Simulation summary

Calculations on RbFePBr (Cc) with GGA-PBEsol (remark: doubtful) yield a length of lattice vector a of 7.323 Å, a cell length b of 11.81 Å, a unit cell dimension c of 5.238 Å, a ρ_calc of 3.959 g cm⁻³, a mean nearest-neighbour (NN) spacing of 2.479 Å and a β (conventional cell) of 110.9 deg.
Calculations on Al₃PAs₂ (#119) (-1.5% uniaxial strain along [100]) with GGA-PBE (remark: without LO-TO splitting) yield a highest-frequency Γ mode without LO–TO splitting of 422 cm⁻¹.
Calculations on Pt3Fe (Cmmm) (+3% biaxial strain in the (001) plane) with GGA-PBE yield a DOS within ~0.2 eV of E_F of 0.986 states/eV per atom, a degree of spin polarisation around E_F of -33.73 % and a maximum local spin moment of 3.290 Bohr magnetons. Experiment gives unstrained Pt3Fe (phase not stated) an ordered moment of 3.3 μB (for Fe).
Calculations on FeSb₂ (#58) with revPBE (remark: doubtful) yield a DOS within ~0.2 eV of E_F of 0.361 states/eV per atom.